{"compound": "Cu3Li", "space_group": "Pm-3m", "method": "r²SCAN", "atomic volume [Å³/atom]": 11.6}
{"compound": "Mg5Cd5Y2", "space_group": "Pmmm, #47", "system": "SL with (m, n) = (1, 1)", "method": "r²SCAN", "atomic volume [Å³/atom]": 23.0}
{"compound": "Mn2FeAl", "space_group": "P4/mmm, #123", "method": "GGA-PBEsol", "atomic volume [Å³/atom]": 11.6}
{"compound": "Ba3PtPd4Au4", "space_group": "P2, #3", "system": "SL with (m, n) = (2, 2)", "method": "GGA-PBEsol", "atomic volume [Å³/atom]": 20.8}